Calculated properties

We ran r2SCAN+U on the Cu3Co3Te2O12 (111) surface [I2_13] (remark: may be polar) and found that its surface energy is 1.1 J m-2. We ran r2SCAN+D4 on VSCl [Pmmn] and found that its compression modulus is 30 GPa. When the HgBeSe2 (110) surface [I-42d] is calculated with band alignment (HSE06, as a correction to r2SCAN+rVV10), the CBM energy above the H⁺/H₂ level at pH 7 (HSE06) is -0.12 eV, the VBM offset below the O₂/H₂O redox level at pH 7 (HSE06) is 0.79 eV and the minimum HSE06 band-edge margin of the lowest-energy surface for straddling the water redox potentials at neutral pH is -0.12 eV. When CuCd2InS4 [Pmn2_1] is calculated with HSE06, the calculated band gap is 1.5 eV. When a dilute Br solute in Ti2SiN [P63/mmc] is calculated with r2SCAN, the ΔH_sol(Br on N site) is 4.58 eV, the ΔH_sol(Br on N site) at saturation is 6.13 eV and the Br_N defect relaxation volume ΔV_rel is 17.6 Å³. We ran r2SCAN on a C interstitial in delafossite YCuO2 [R-3m] (remark: with one O atom pushed out of its site) and found that its E_b of one added C atom is -4.46 eV and its volume occupied by a single inserted C atom is 3.3 Å³. When Hf3Cd3O [Fd-3m] is calculated with r2SCAN+rVV10, the compression modulus is 131 GPa. When Pb2HfF8 [C2/m] is calculated with r2SCAN+rVV10, the calculated band gap is 5.3 eV.